Computed values

formula & method & remark & reaction energy with each species adsorbed separately [eV] \\
\hline
decomposition of the SiH adsorbate to H and Si adatoms on molybdenum (321) & RPBE//rev-vdW-DF2 & not checked against measurements & -0.71 \\
SiCl2(CH3)2* dissociation into SiCl2CH3* and CH3* on Ru(0001) & rev-vdW-DF2 & not checked against measurements & -1.39 \\